DFT results

| compound | case | theory | remark | log₁₀ of the equilibrium fractional surface coverage of the undissociated molecule at 250 °C, reactions excluded |
|---|---|---|---|---|
| amorphous HfO2 surface with an OH density of 6.7 nm⁻² | HfCl4 adsorbed on a full inhibitor layer of bis(dimethylamino)dimethylsilane (bound by SiMe2(NMe2)2 + H* → SiC4H12N* + C2H7N; 1.7 per nm²), 1.19 nm² supercell, gas pressure 10 Pa | transition-state theory on rev-vdW-DF2//r2SCAN+rVV10 | not checked against measurements; one patch of a glass that a learned potential made; with estimated vibrations | 0.0 |